{"formula": "Ti₂ZrNi", "sg": "P4/mmm, tetragonal", "xc": "PBEsol", "energy of formation [eV/atom]": -0.19}
{"formula": "Mg₂Pd", "sg": "I4/mcm, tetragonal", "xc": "N12-SX", "remark": "doubtful", "density of states within about 0.2 eV of the Fermi level [states/eV per atom]": 0.182}